Computed values

| formula | symmetry | case | method | remark | result |
|---|---|---|---|---|---|
| CaCdOS | P6_3mc | fixed CaCdOSe cell | PBEsol | - | frequency of the lowest Γ-point optical mode (negative values denote imaginary frequencies) 45.38 cm^-1; mean high-frequency relative permittivity 5.129; orientationally averaged refractive index in the long-wavelength limit 2.265; linear birefringence (e-ray index minus o-ray index) -0.090 |
| Be2Zr | P6/mmm | - | LAK | - | DOS near EF (about ±0.2 eV) 0.544 states/eV per atom; Fermi-surface average of vF 4.996 10⁵ m/s |
| Cs3SbS3 | R3m | - | PBEsol | - | frequency of the lowest Γ-point optical mode (negative values denote imaginary frequencies) 38.55 cm^-1; mean high-frequency relative permittivity 4.214; orientationally averaged refractive index in the long-wavelength limit 2.053; linear birefringence (e-ray index minus o-ray index) -0.115 |
| VRhGa | I4mm | - | r2SCAN+rVV10 | - | formation enthalpy -0.5 eV atom⁻¹ |
| In5GaP2Bi4 | C2 | - | r2SCAN | - | volume per atom 33 Å3/atom |
| HfZrCSb | P-6m2 | - | PBEsol | - | single-crystal elastic constant C33 253.5 GPa; single-crystal elastic constant C44 115.7 GPa; Poisson's ratio from the Hill-averaged bulk and shear moduli 0.306; vL (polycrystal) 4.951 km s⁻¹; polycrystalline shear wave velocity 2.617 km s⁻¹; Debye temperature derived from elastic moduli 337.3 K |
| L12 ZrAl3 | Pm-3m | - | LDA | - | DOS near EF (about ±0.2 eV) 0.466 states/eV per atom; Fermi-surface average of vF 7.013 10⁵ m/s |
| La6SbPSe4 | C2/m | fixed La6AsPSe4 cell | HSE06 | - | calculated VBM–CBM gap 0.0 eV |
| SiPdGe | P-62m | - | r2SCAN | - | volumetric mass density 6.499 g/cm³; average nearest-neighbor distance 2.460 angstrom; length of lattice vector a 6.544 angstrom; cell length c 4.281 angstrom; mean bond length between the Si site and its 11 nearest neighbours 2.986 angstrom |
| Nb2V2GeSi | P4mm | - | HSE06 | without LO-TO splitting | maximum zone-center phonon frequency (no LO-TO splitting) 424 cm^-1 |
| Ta | Im-3m | - | vdW-DF3-opt2 | - | DOS near EF (about ±0.4 eV) 1.349 states/eV per atom |
| YPtP | P-6m2 | - | r2SCAN | - | ab-plane electron-phonon resistivity at room temperature 29.55 micro-ohm cm; phonon resistivity ρph parallel to c at room temperature 24.15 micro-ohm cm; dimensionless electron–phonon coupling λel-ph 0.408; 300 K electron mean free path 7.179 nm |
| Nb2FeMn | Fm-3m | - | HSE06 | doubtful | frequency of the lowest Γ-point optical mode (negative values denote imaginary frequencies) 155.5 cm^-1 |
| FeCu2Zn4 | I4/mmm | - | PBEsol | - | volume per atom 14 Å3/atom |
| La2GeMoO8 | I-4 | - | LDA | - | calculated VBM–CBM gap 2.4 eV |
| Cd5S2Te3 | I-4m2 | - | PET-OMAD-S (machine-learned potential) | - | frequency of the lowest Γ-point optical mode (negative values denote imaginary frequencies) 28.99 cm^-1; average lattice thermal conductivity at room temperature 3.417 W/(m K); lattice contribution to the thermal conductivity normal to the c axis at room temperature 3.964 W/(m K); directionally averaged lattice thermal conductivity at room temperature without isotope scattering 3.458 W/(m K) |